| compound | space group | theory | remark | maximum zone-center phonon frequency (no LO-TO splitting) [cm⁻¹] |
|---|---|---|---|---|
| PbGe₄SiN₈ | I4̄, no. 82 | PET-OMat-S (machine-learned potential) | without LO-TO splitting | 841 |
| LaNa₂BiS₄ | P2/m, no. 10 | MACE-MPA-0 (machine-learned potential) | without LO-TO splitting | 254 |
| MoWAl₂Co₄ | Amm2, no. 38 | MACE-MPA-0 (machine-learned potential) | without LO-TO splitting | 399 |
| BaMg2Ag4 | I4/mmm | SevenNet-0 (machine-learned potential) | without LO-TO splitting | 280 |
| TiCo₃Al₂ | P4/mmm, no. 123 | DFT-PBEsol | without LO-TO splitting | 398 |
| IrAgZnGa | F-43m | DFT-PBEsol | without LO-TO splitting | 178 |
| Ti₂Mo₂N₃ | I4/mmm, no. 139 | PET-OMat-S (machine-learned potential) | without LO-TO splitting | 643 |
| ZrPdCuIn | F4̄3m, no. 216 | PET-OMat-S (machine-learned potential) | without LO-TO splitting | 170 |
| AuAsTe | C2/c, no. 15 | PET-OMAD-S (machine-learned potential) | doubtful: it relaxed to a cell whose proportions differ from the given one's by over 8%; without LO-TO splitting | 201 |
| IrPd3Ge4 | Pm | SevenNet-l3i5 (machine-learned potential) | without LO-TO splitting | 208 |
| Mg₂Ga₂Sn₃ | P1̄, no. 2 | PET-MAD-S 1.6 (machine-learned potential) | doubtful; without LO-TO splitting | 211 |
| PdPbF₆ | R3̄m, no. 166 | DFT-PBEsol | without LO-TO splitting | 569 |